First-principles data

MoRu4Al3(100) (I4/mmm, tetragonal), 10.6 Å thick film / r²SCAN / mean distance to the nearest neighbour: 2.558 Å / distance between the film's outermost nuclei: 8.623 Å / shortest distance between two atoms: 2.512 Å
AgBSe2 (P1), Sb substituting for Se (site 2 of 4), 1 in 16 / GGA-PBEsol (remark: doubtful: differences from other cells or methods may come from unequal k-meshes, smearings or other settings) / largest spin moment on one atom: 0.169 μB
wolframite-type MgWO4 (P2/c) / WC (remark: doubtful: it includes the strain energy of another functional's geometry) / formation energy: -2.47 eV per atom; vs observed: formation enthalpy -1515.9 kJ/mol, or -2.6185 eV/atom (monoclinic, 298.15 K)
Mg4PdBi (C2/c), (001) surface, 7.9 Å film / GGA-PBEsol / surface energy: 0.88 J/m²
ordered Hf0.8Zr0.2S1.6Te0.4, chlorine substituting for sulfur (site 2 of 4) in a sheet, 1 in every 24 substituted / HSE / work function: 4.81 eV
CeAl2Ge2 (P-3m1, trigonal) / GGA-PBEsol / density of states within about 0.4 eV of the Fermi level: 1.749 states/eV per atom / spin polarisation near the Fermi level: 54.68 % / largest spin moment on one atom: 0.723 μB
MoNi2Si3 (Pmc2_1, orthorhombic) / HSE (remark: doubtful: it includes the strain energy of another functional's geometry) / formation energy: -0.52 eV per atom
KHS (Pmc2_1, orthorhombic) / evGW0@r2SCAN / theoretical widest gap near the Fermi level: 6.116 eV / theoretical gap between filled and empty levels: 6.116 eV
Ta2MoO6(001) (P4_2/mnm, tetragonal), 12.8 Å thick film / HSE12s+SOC (remark: doubtful: the cell isn't fully relaxed) / ionization energy: 3.84 eV
BiIn3S6 (P2_1/m, monoclinic) / r²SCAN / lattice constant a: 10.80 Å / lattice constant b: 3.890 Å / lattice constant c: 12.63 Å / density: 5.148 g/cm³ / mean distance to the nearest neighbour: 2.548 Å / β of the conventional cell: 115.0 °
PbOsO3 (I41/amd), neutral Os interstitial, 40-atom cell, from the pure elements / HSE (remark: doubtful: it includes the strain energy of another functional's geometry) / formation energy: 4.03 eV
AlB2N3 (P6_3mc, hexagonal), indium substituting for aluminum, 12.5% In doping / r²SCAN / lattice constant a: 2.761 Å / lattice constant c: 13.75 Å / mean distance from the doped site to its 4 nearest neighbours: 1.979 Å / change in volume per atom: 2.286 %
Sc5Pd4Ge6 (C2/m, monoclinic), neutral neon interstitial, supercell of 30 atoms / BEEF-vdW / density of states within about 0.4 eV of the Fermi level: 0.351 states/eV per atom
In2AlAs3 (P1, triclinic), gallium substituting for indium (site 1 of 4), 1 in every 12 substituted / r²SCAN / lattice constant a: 4.194 Å / lattice constant b: 8.392 Å / lattice constant c: 9.393 Å / mean distance from the doped site to its 4 nearest neighbours: 2.468 Å / change in volume per atom: -1.247 %
TiMo2Ga2 (P4/mbm, tetragonal) / r2SCAN-L / density of states within about 0.2 eV of the Fermi level: 0.382 states/eV per atom
Y2IrNiAl (Imm2, orthorhombic) / HSE / formation energy: -0.82 eV per atom
Hf6PdIn2 (P-62m, hexagonal), neutral indium on the hafnium site (13-fold site), supercell of 27 atoms / r2SCAN+SOC / density of states within about 0.4 eV of the Fermi level: 0.750 states/eV per atom
Mg8SiGe3 (Pm-3m), P substituting for Ge, 1 in 6 / HSE / substitution energy: -0.37 eV
InSb3S6 (P2_1/m, monoclinic) / PET-OMAD-S+D3(BJ) (machine-learned potential) / formation energy: -0.42 eV per atom
LiScAuAl (F-43m, cubic) / TASK / theoretical band gap: 0.87 eV
Sc3Zn4Si2(10-10) (P-62m, hexagonal), 11.1 Å thick film / HISS / density of states within about 0.2 eV of the Fermi level: 0.248 states/eV per atom
La2IrAg(11-20) (R-3m, rhombohedral), 12.6 Å thick film / r2SCAN+SOC / theoretical band gap: 0.00 eV
Zr5Te6 (P-3m1, trigonal), sodium substituting for zirconium (site 1 of 4), 1 in every 15 substituted / WC / density of states within about 0.4 eV of the Fermi level: 0.713 states/eV per atom
Mn2ZnC, (11-20) thin film, about 8 Å thick, orientation given in the ordered crystal's axes, with chromium in place of the outermost manganese / HSE / theoretical band gap: 0.00 eV
LaUAs2 (P4/mmm, tetragonal) / r2SCAN+SOC (remark: doubtful: the cells may be in different spin or electronic states, so their differences needn't come from the stated change) / largest spin moment on one atom: 2.112 μB / largest orbital moment on one atom, in size: 3.511 μB
ordered GaP0.375As0.5Sb0.125 (Pm, monoclinic), selenium substituting for arsenic (site 2 of 4), 1 in every 8 substituted / HSE / theoretical widest gap near the Fermi level: 0.732 eV / theoretical gap between filled and empty levels: 0.000 eV
AuCu2Sn3 (R-3c, rhombohedral), neutral vacancy on the copper sublattice, supercell of 24 atoms / HSE / density of states within about 0.4 eV of the Fermi level: 0.304 states/eV per atom
YTaN2 (Pnma), La substituting for Y, 1 in 8 / r²SCAN / substitution energy: 1.13 eV
Ca2MgSe3(100) (Immm, orthorhombic), 6.1 Å thick film / HISS / electron affinity: 3.30 eV
Mg3RhPt2In3(10-10) (P-62m, hexagonal), 13.3 Å thick film / HSE / work function: 4.07 eV
Pb3TiO5 (P21), Ag substituting for Pb (site 2 of 3), 16.7% Ag / DFT-LDA / net spin moment of the cell: 1 μB / largest spin moment on one atom: 0.362 μB
ScTiSi (P4/nmm) / optPBE-vdW / formation energy: -0.68 eV per atom